Computed values

bare Ru(0001) surface, bis(ethylcyclopentadienyl)ruthenium adsorbed on a full inhibitor layer of benzaldehyde (bound by benzaldehyde → C7H5O* + ½ H2; 2.5 per nm²), less one molecule per cell,, at a gas pressure of 10 Pa, in a 1.57 nm² simulation cell; transition-state theory on rev-vdW-DF2//r2SCAN+rVV10 (remark: not checked against measurements; with estimated vibrations); log10(equilibrium coverage) of the molecularly adsorbed species at 250 °C, as a fraction of sites and with reactions neglected: -5.2